compound; symmetry; system; theory; remark; result
monoclinic Ge3 Si3 Ta2 W1; C2; neutral missing Ta atom (VTa), 27-atom cell, from the pure elements; rev-vdW-DF2; doubtful: it includes the strain energy of another functional's geometry; defect formation enthalpy ΔH_f 2.11 eV
F1 I1 Rb1; -; (101)-cut slab, about 8 Å thick (on the ordered crystal's own axes), with Na for the outermost Rb; optB88-vdW; -; valence band maximum below the vacuum level 5.06 eV
monoclinic Br4 Rb1 S1 Ta1; C2; neutral missing Br atom (VBr) (2-fold site), 28-atom cell; r2SCAN+D3(BJ); -; "net spin magnetic moment per cell 1 μB; highest spin magnetic moment among all atomic sites 0.398 μB"
orthorhombic N4 Nb1 Ta3(100) slab; Imm2; 7.3 Å film; r2SCAN; doubtful: it includes the strain energy of another functional's geometry; surface energy γ 3.37 J m⁻²
tetragonal K3 Ni1 O2(100) slab; P42/mnm; 9.0 Å film; HSE06; -; calculated electronic band gap 1.26 eV
monoclinic Ge3 Si5 Zr4; Cm; -; SevenNet-l3i5 (machine-learned potential); -; V/N 17.5 Å³/atom
HgZnSe2; I-42d; In substituting for Hg, 1 in 10; r2SCAN; -; "calculated max. energy gap near E_F 0.437 eV; calculated energy separation between the highest filled and lowest empty states 0.000 eV"
tetragonal Ni9 Sb1 Sn2; I4/mmm; neutral missing Sn atom (VSn), 48-atom cell; LDA; -; electronic density of states near the Fermi level (within about 0.4 eV) 1.015 states/eV per atom
monoclinic Cs2 F7 Pa1(001) slab; C2/c; 13.9 Å film; HSE06; doubtful: this method may have relaxed the cell to another structure than the given one; calculated smallest direct gap 6.644 eV
orthorhombic ytterbium(II) bromide(010) slab; Pnnm; 10.1 Å film; PBEsol; -; surface energy γ 0.28 J m⁻²
cubic Pt1 Si2; Fm-3m; -; TM; -; V/N 15.8 Å³/atom
tetragonal Al2 Cr1 Cu1 Pt2 Ti2; P-4m2; -; r2SCAN; -; electronic density of states near the Fermi level (within about 0.4 eV) 0.439 states/eV per atom
hafnium disulfide; -; substitutional Zr on the Hf site (ZrHf) in a sheet, 1 in 16; PBEsol; -; valence band maximum below the vacuum level 6.30 eV
orthorhombic Al3 Ba6 O12 Sc1; Amm2; -; HSE06; doubtful: it includes the strain energy of another functional's geometry; mixing enthalpy with respect to I4/mmm Ba3Al2O6 and I4/mmm Ba3Sc2O6 0.809 meV/atom
YVO4; I41/amd; Sn substituting for V, 1 in 6; PBEsol; -; substitution energy 6.83 eV
CaZrP2; -; (11-20) film, about 9 Å thick (on the ordered crystal's own axes), with Mg for the outermost Ca; HSE12s+SOC; -; EA 4.43 eV